DFT results

We ran DFT-r2SCAN on Li2Ni2N (space group P4/mmm) and found that its shear modulus is 58 GPa and its Young's modulus is 148 GPa.
We ran DFT-r2SCAN on Cs2MnS2 (space group Ibam) and found that its shear modulus is 8 GPa and its Young's modulus is 20 GPa.
We ran r²SCAN+rVV10 on BaBS3 (space group P2_1/c) and found that its shear modulus is 8 GPa and its Young's modulus is 22 GPa.
When La2GeSi2 (space group Cmcm) is calculated with r²SCAN+rVV10, the shear modulus is 41 GPa and the Young's modulus is 103 GPa.
When ZrNb3C4 (space group I4/mmm) is calculated with DFT-r2SCAN, the shear modulus is 206 GPa and the Young's modulus is 499 GPa.
When SiAsSe (space group P-1) is calculated with r²SCAN+rVV10, the shear modulus is 11 GPa and the Young's modulus is 29 GPa.
When Li2BaSi (space group Pmmn) is calculated with DFT-r2SCAN, the shear modulus is 16 GPa and the Young's modulus is 41 GPa.
When HfGe2 (space group Cmcm) is calculated with DFT-r2SCAN, the shear modulus is 75 GPa and the Young's modulus is 187 GPa.
When InSbS2 (space group R-3m) is calculated with r²SCAN+rVV10, the shear modulus is 19 GPa and the Young's modulus is 52 GPa.
We ran DFT-r2SCAN on Hf3ZrN2 (space group C2/m) and found that its shear modulus is 99 GPa and its Young's modulus is 252 GPa.
We ran DFT-r2SCAN on Ni2Ru (space group C2/m) and found that its shear modulus is 116 GPa and its Young's modulus is 300 GPa.
We ran DFT-r2SCAN on alpha-NbO2 (space group I4_1/a) and found that its shear modulus is 91 GPa and its Young's modulus is 242 GPa. When it is measured, the shear modulus is 97.7 GPa (tetragonal, 298 K, Hill average from single-crystal constants, ultrasonic pulse).